Simulation summary

1. defect complex V_O + 2 H near the heterointerface of a monoclinic HfO₂(001) film on amorphous SiO₂, depth in a-SiO₂ = 6.2 Å, relative to interface 1: HSE06 (remark: one site in one model; shallow levels aren't counted; the passivant doesn't stay bonded at the defect; includes a wider rearrangement of the stack) stable charge state with the Fermi level at the VBM of monoclinic HfO₂ 4 e, lowest-formation-energy charge state for E_F at the conduction band edge of m-HfO₂ 0.00 e
2. Si-N bond breaking by aqueous NH₄⁺/HF₂⁻ etchant in the Si nitride model cluster Si(NH₂)₂(OH)-NH₂, associative mechanism, 3 additional explicit waters, preformed etchant complex at 1 mol/L: LC-ωPBE-D3(BJ)/SMD//B3LYP-D4 (remark: this method missed its lab check) G(reactant complex) − G(separated reactants) at 25 °C -8.3 kJ/mol, ΔG of TS1 for Si-F bond formation at 25 °C with respect to the separate reactants 14.7 kJ/mol, Gibbs energy of the addition intermediate at 25 °C measured from the isolated reactants -36.8 kJ/mol, Gibbs energy at 25 °C of the second transition state, where the silicon–nitrogen bond breaks, referenced to infinitely separated reactants -10.1 kJ/mol, Gibbs energy ΔG of the post-reactive complex relative to the reactants at infinite separation (25 °C) -98.8 kJ/mol
3. fivefold site of ScF₃(100), ligand transfer F* + TiCl4 → Cl* + TiFCl3, which hands Cl to a top Sc atom (originally bonded to 5 F; already with 1 Cl in place of as many F), A = 1.62 nm² per surface cell: rev-vdW-DF2//r2SCAN+rVV10 (remark: not checked against measurements; other bonds change too) reaction energy from the separated reactants to the separated products 0.07 eV
4. hexagonal La2O3 (space group P-3m1), Si on La's site, charge +1, nearly C3v symmetry, local vibrational mode: the 3rd highest of 3, mainly a stretch of O-Si: r2SCAN proportion of the vibrational mode's kinetic energy localised on the silicon of the defect 0.36, squared amplitude of the normalised mass-weighted eigenvector on one O atom at a distance of 1.68 Å from the defect Si 0.17, KE(O)/KE(mode) for O at 1.65 Å from defect Si (maximum over 3 such atoms) 0.16, mode kinetic energy fraction on O at 1.65 Å from the defect Si atom (2nd highest value among 3 such neighbors) 0.15, kinetic energy distribution (KED) fraction for the 3rd most contributing of 3 O atoms located 1.65 Å from the defect Si 0.14, angle of the mode eigenvector to the crystallographic c axis at the defect's silicon atom 2 degrees
5. Si0.5Ge0.5(100)-(2×1), with one Cl on each dimer atom, etch step (*Ge)2(*GeCl)SiCl + Cl(g) → (*Ge)(*GeCl)SiCl2 + *Ge• (Cl• breaking the Si-Ge back bond, from the Si side), at a site where one Si atom starts bonded to Cl at 2.04, Ge at 2.38, Ge at 2.39, Ge at 2.46 Å, 1.22 nm² cell: rev-vdW-DF2//r2SCAN+rVV10 (remark: not checked against measurements; a structure isn't fully relaxed; its electronic state is in doubt; one random arrangement of the alloy; without the halogen atom's spin-orbit coupling) ΔE from the separated reactants to the product -1.86 eV
6. amorphous indium gallium zinc oxide with an atomic ratio of In:Ga:Zn = 10:1:1, hydroxyl's O at interstitial H (charge -1; with two electrons trapped on metals): HSE06 ΔSCF on r2SCAN geometries (remark: a learned potential made the glass; without the cell's charged background, about 0.2 eV higher per unit of positive charge; most sites may ionize in a larger cell; some sites aren't minima in HSE06; most sites include a lasting rearrangement of the glass; most sites are probably less stable than at charge +1) site-averaged O 1s CLS in 3-fold indium coordination (10 sites, site BE minus mean O BE in the defect-free film) 1.41 eV
7. Cr(CO)₅(N₂)⁺ → N₂⁺ + Cr(CO)₅ (gas phase): ωB97M-V//ωB97X-D3(BJ) (remark: not checked against measurements; far from the other functionals) fragmentation energy at 0 K 9.32 eV
8. bare Rh(111), band of the skeletal bend at B bonded to two F and two Rh (mixed with the symmetric B-F stretch of F bonded to B; the higher in wavenumber of 2 such; one mode per cell) at the reacting site before the step F* + BF2* → BF3 (earlier: BF3 dissociates at its bond to F), 1.0 nm² cell: r2SCAN+rVV10 (remark: not checked against measurements) infrared intensity I_⊥ (per cell, field perpendicular to the surface plane) 15 km/mol